Task: estimate the rev-vdW-DF2 with spin-orbit coupling result for a bilayer of α-In2Se3-type In2S3 (fourfold side down) in AbBcA BaAcB stacking (stacking order: bottom → top, anions: uppercase) (remark: not checked against measurements; rough, as the gap is nearly or fully closed; a layer's own planes slip at some shifts, so it may keep its form only by symmetry; a negative gap means that bands overlap).
Answer: calculated band gap Eg 0.00 eV

Q: What does ωB97M-V/SMD//B3LYP-D4 give for the first transition state in the aqueous cleavage of the B-O bond of [B(OH)F2-OSiH3]⁻ (a cluster model of borosilicate glass) by HF with H3O⁺ (3 further explicit waters, etchant at 1 mol/L, its parts already together, dissociative path; at this point: B-O breaks and 2 H transfers)?
A: The Wiberg bond index of the B–O bond to the leaving group is 0.16, the central B atomic charge (IAO) is 1.09 e and the IAO atomic charge on the departing O atom is -0.85 e.

Task: estimate the RPBE//rev-vdW-DF2 result for the reaction NH3* → NH2* + H* on Ir(111) precovered with 1.9 (EtCp) per nm² (1.61 nm² cell) (remark: any barrier to entering the layer is left out).
Answer: transition-state energy referenced to the vapour-phase reactant 1.20 eV

Task: estimate the RPBE//rev-vdW-DF2 result for SiF₂CH₃(a) → CH₃(a) + SiF₂(a) on the Si-terminated (111) surface of TiSi₂ with the C54 structure.
Answer: activation barrier relative to the adsorbed reactant 0.72 eV